DFT results

Task: estimate the MACE-MPA-0 (machine-learned potential) result for Ba1 Na1 O6 Pb1 Re1 [F-43m].
Answer: volume 15 Å³/atom

Q: What does PBEsol give for Ge1 Sb2 Se4 [R-3m] ((0001) biaxial strain ε∥ = +1.5%, ordered-cell indexing)?
A: The density of electronic states g(E) within roughly 0.4 eV on either side of the Fermi level is 0.404 states/eV per atom.

Task: estimate the PBEsol result for the (100) surface plane of manganese arsenide (MnAs) [Pnma] (5.4 Å thick film).
Answer: density of electronic states g(E) within roughly 0.2 eV on either side of the Fermi level 0.672 states/eV per atom, electron spin polarization in an energy window around EF -22.02 % and max. atomic spin moment ms 2.990 Bohr magnetons

Q: What does PBEsol give for Zn(In) in In1 P1 Pt5 [P4/mmm] (substituted fraction x = 1/4) (remark: doubtful: it includes the strain energy of another functional's geometry)?
A: The substitution energy is 0.1 eV.

Task: estimate the PBE result for a (11-20)-oriented Ag3 Ge1 surface [P-6m2] (8.6 Å thick film).
Answer: work function Φ 4.1 eV

Q: What does PBE+D3(BJ) give for ordered Cd₀.₅Zn₀.₅Cl₂ [C2/m]?
A: The lowest zone-centre optic mode frequency (negative when imaginary) is 56.26 cm⁻¹.

Q: What does PBE give for a (001)-oriented Ni3 Sn2 surface [Pnma] (8.2 Å thick film)?
A: The work function Φ is 4.6 eV.

Q: What does PBE give for neutral Liᵢ in zinc chromite (ZnCr₂O₄) [I4₁/amd] (28 atoms per supercell) (remark: doubtful)?
A: The net μ_spin per cell is 0.034 Bohr magnetons and the max. atomic spin moment ms is 2.430 Bohr magnetons.

Q: What does revPBE+D3 give for a 2D sheet of Al1 In1 S3 [Cm] (number of layers: 3) (remark: doubtful)?
A: The conduction band minimum below the vacuum level is 5.3 eV.

Q: What does HSE06@PBE give for the (110) surface plane of stishovite (silica) [P4₂/mnm] (14.8 Å thick film)?
A: The conduction band minimum below the vacuum level is 3.4 eV.
Experiment gives SiO2 (amorphous) an electron affinity of 0.9 eV (298 K).

Task: estimate the PBE result for a 2D sheet of ordered PbGe₃S₁.₅Se₂.₅.
Answer: conduction band minimum below the vacuum level 3.8 eV

Q: What does PET-OMat-S (machine-learned potential) give for ordered Cd₀.₂Mg₀.₃Zn₀.₅Te [Pm]?
A: The modulus of rigidity (Hill average) is 16.31 GPa, the Young's modulus E in the Hill approximation is 42.78 GPa, the highest Gamma-point phonon wavenumber of the calculated cell is 262.9 cm⁻¹, the mixing enthalpy with respect to Cm CdZn₄Te₅ and Cm CdMg₄Te₅ is 6.922 meV/atom, the Voigt-Reuss-Hill Poisson ratio ν_VRH is 0.311 and the longitudinal wave speed cL in a polycrystal is 3.494 km s⁻¹.